- intermetallic ScZnSn [No. 62], (010) face, 6.4 Å film: DFT (PBEsol) work function φ 4.16 eV
- Ru3CoNiAl5 [P4mm], (110) surface, 4.2 Å film: BEEF-vdW work function φ 4.86 eV
- intermetallic Cr₂Co [No. 139], (001) face, 11.1 Å film: optB88-vdW work function φ 4.98 eV
- CaTl3 [Pm-3m], (311) surface, 7.2 Å film: hybrid DFT (HSE06) work function φ 3.28 eV
- intermetallic Nb₆VPd [No. 139], (100) face, 9.1 Å film: DFT (PBEsol) work function φ 4.45 eV
- MnIr3 [Pm-3m], (111) surface, 6.5 Å film: DFT (r2SCAN) work function φ 5.06 eV
- YbCuAs₂ (ytterbium copper arsenide) [No. 129], (100) face, 5.8 Å film: HSEsol work function φ 4.73 eV
- intermetallic NiAuIn₂ [No. 164], (101̄0) face, 3.6 Å film: DFT (PBEsol) work function φ 4.09 eV
- intermetallic Ca₃Mg₄ [No. 176], (0001) face, 8.2 Å film: DFT (r2SCAN) work function φ 3.32 eV
- Pb₂CGe [No. 160], (112̄0) face, 6.1 Å film: DFT (PBEsol) work function φ 3.35 eV
- CaMgAgGa [F-43m], (110) surface, 7.3 Å film: DFT (PBEsol) work function φ 3.55 eV
- intermetallic Sc₂MoGa₅ [No. 107], (100) face, 15.3 Å film: HSE03 work function φ 4.36 eV
- CaCo₄As₂ (calcium cobalt arsenide) [No. 136], (001) face, 9.0 Å film: DFT (PBEsol) work function φ 4.04 eV
- intermetallic Fe₂Al, (0001)-oriented film, about 10 Å thick ({111} on the underlying cubic axes): hybrid DFT (HSE06) (remark: doubtful) work function φ 3.93 eV
- HfAgZn, (100) film, about 8 Å thick (on the ordered crystal's own axes), with Au for the outermost Ag: vdW-DF2 work function φ 4.38 eV
- intermetallic TiIrAl₂, (100)-oriented film, about 8 Å thick: MVS work function φ 4.38 eV
- full-Heusler HfNi₂Sn [No. 225], (110) face, 4.4 Å film: r2SCAN+rVV10 work function φ 4.32 eV
- intermetallic Mg₆Ir₂Rh [No. 164], (101̄0) face, 7.8 Å film: hybrid DFT (HSE06) work function φ 3.73 eV
- Rh2Sn [Pnma], (001) surface, 4.0 Å film: DFT (PBEsol) work function φ 4.64 eV
- CoAsS [No. 31], (010) face, 4.5 Å film: HISS (remark: doubtful: this k-mesh is coarse for a metal) work function φ 4.85 eV
- intermetallic Ba₃Ag₄Sn₂ [No. 12], (001) face, 9.3 Å film: DFT (r2SCAN) work function φ 3.48 eV
- VW2GeSi5 [I4mm], (110) surface, 6.8 Å film: hybrid DFT (HSE06) work function φ 4.30 eV
- Ru₂AlSi (ruthenium aluminum silicide) [No. 123], (110) face, 8.3 Å film: hybrid DFT (HSE06) work function φ 4.75 eV
- Au₂GeBi₂ [No. 2], (110) face, 7.7 Å film: HLE17 work function φ 4.71 eV